Calculated properties

orthorhombic SnS (100) covered by cubic Dy2O3 (110); r2SCAN+rVV10; work of separation 0.732 J/m²; shortest distance across 2.10 Å; interface dipole -1.41 eV
F-43m InSb(110) on Pm-3m CsPbCl3(110); r2SCAN+rVV10; work of separation 0.364 J/m²; shortest distance across 2.64 Å; interface dipole 0.507 eV
tetragonal CuInS2 (110) covered by orthorhombic LaGaO3 (001), lattice match 2; r2SCAN+rVV10; work of separation 1.27 J/m²; shortest distance across 2.15 Å; interface dipole -0.650 eV
trigonal PtSe2 (0001) covered by cubic LaPt2 (111); r2SCAN+rVV10; work of separation 1.61 J/m²; shortest distance across 2.45 Å; contact potential -1.54 eV
hexagonal BaAgP (10-10) covered by tetragonal InGaSb2 (001) [zincblende (100)]; r2SCAN+rVV10; work of separation 1.01 J/m²; shortest distance across 2.59 Å; interface dipole 0.611 eV
cubic SrSe (100) covered by fcc Cu (111); r2SCAN+rVV10 (remark: this method failed a lab check: work of separation); work of separation 0.962 J/m²
orthorhombic Sr2Sn (100) covered by monoclinic NbSe3 (001); r2SCAN+rVV10 (remark: this method failed a lab check: work of separation); work of separation 1.55 J/m²
monoclinic BiS2 (10-1) covered by orthorhombic LaRh (010); r2SCAN+rVV10 (remark: this method failed a lab check: work of separation); work of separation 2.78 J/m²
F-43m ZnTe(100) on Fm-3m BaO(100); r2SCAN+rVV10; work of separation 0.804 J/m²; shortest distance across 1.92 Å; interface dipole 2.75 eV
cubic SiGe (110) covered by cubic Ge (110); r2SCAN+rVV10; work of separation 2.97 J/m²; shortest distance across 2.39 Å; interface dipole 0.0340 eV
R3m GeTe(11-20) on P42/nmc HfO2(100), fit 3; r2SCAN+rVV10; work of separation 0.711 J/m²; shortest distance across 1.89 Å; interface dipole 1.34 eV
tetragonal PbClF (001) covered by rhombohedral NaErS2 (0001), lattice match 2; r2SCAN+rVV10; work of separation 0.240 J/m²; shortest distance across 2.69 Å; interface dipole -0.381 eV
Fm-3m Pb(100) on Pnma Ca2Ge(001); r2SCAN+rVV10 (remark: this method failed a lab check: work of separation); work of separation 1.10 J/m²
tetragonal GeO2 (100) covered by hexagonal BeO (11-20), lattice match 2; r2SCAN+rVV10; work of separation 0.245 J/m²; shortest distance across 2.71 Å; interface dipole 0.0628 eV
zircon-type YVO4 (100) covered by tetragonal KN3 (100); r2SCAN+rVV10; work of separation 0.951 J/m²; shortest distance across 2.44 Å; interface dipole -1.07 eV
Pm-3n V3Si(110) on P63/mcm Hf5Al3N(10-10); r2SCAN+rVV10; work of separation 4.04 J/m²; shortest distance across 2.50 Å; contact potential -0.821 eV
orthorhombic Sb2Se3 (100) covered by cubic MgTe2 (110); r2SCAN+rVV10; work of separation 0.305 J/m²; shortest distance across 2.72 Å; interface dipole 0.310 eV
orthorhombic Ba3P4 (110) covered by cubic GaP (100); r2SCAN+rVV10; work of separation 0.877 J/m²; shortest distance across 2.19 Å; interface dipole 1.71 eV
cubic RuAl (100) covered by C49 ZrSi2 (021); r2SCAN+rVV10; work of separation 5.68 J/m²; shortest distance across 2.24 Å; contact potential 0.421 eV
P63/mmc AuSn(10-10) on I-42d ZnGeAs2(101); r2SCAN+rVV10 (remark: this method failed a lab check: work of separation); work of separation 1.06 J/m²
trigonal HfS2 (0001) covered by CsCl-type TmTl (110); r2SCAN+rVV10 (remark: this method failed a lab check: work of separation); work of separation 1.20 J/m²
Ni (111)/Al-terminated LiAlO2 (101) interface; r2SCAN+rVV10 (remark: this method failed a lab check: a work of adhesion's change between two substrates); work of separation 1.61 J/m²; work of adhesion (at most twice the metal's surface energy) 1.61 J/m²; contact angle 110 degrees
Imm2 SrSi6N8(100) on P42/mnm TiO2(100); r2SCAN+rVV10; work of separation 2.98 J/m²; shortest distance across 1.62 Å; interface dipole -0.113 eV
hexagonal In2Se3 (10-10) covered by GaSe (0001) [P6_3/mmc]; r2SCAN+rVV10; work of separation 0.195 J/m²; shortest distance across 3.55 Å; interface dipole -0.172 eV
Fm-3m Au(111) on C2/m Ta2Te3(20-1); r2SCAN+rVV10; work of separation 0.812 J/m²; shortest distance across 2.80 Å; contact potential 0.469 eV
monoclinic Cu2SiSe3 (010) covered by cubic AlAs (110), lattice match 2; r2SCAN+rVV10; work of separation 0.658 J/m²; shortest distance across 2.29 Å; interface dipole -0.285 eV
I-42d AgAlTe2(110) on P42/mnm MgF2(100); r2SCAN+rVV10; work of separation 0.451 J/m²; shortest distance across 1.84 Å; interface dipole 0.00319 eV
tetragonal HfO2 (101) covered by cubic Ar (111); r2SCAN+rVV10; work of separation 0.216 J/m²; shortest distance across 3.48 Å; interface dipole -0.360 eV
zinc-blende ZnTe (100) covered by hexagonal KSnAs (10-10), lattice match 2; r2SCAN+rVV10; work of separation 0.559 J/m²; shortest distance across 2.42 Å; interface dipole -0.691 eV
cubic Ge (111) covered by rhombohedral RbSmO2 (0001); r2SCAN+rVV10; work of separation 0.476 J/m²; shortest distance across 3.68 Å; interface dipole -3.78 eV
orthorhombic FeP2 (010) covered by trigonal HfS2 (0001); r2SCAN+rVV10; work of separation 0.302 J/m²; shortest distance across 2.16 Å; interface dipole 0.0608 eV
P4/mmm MnPt(110) on F-43m CdTe(110); r2SCAN+rVV10 (remark: this method failed a lab check: work of separation); work of separation 1.50 J/m²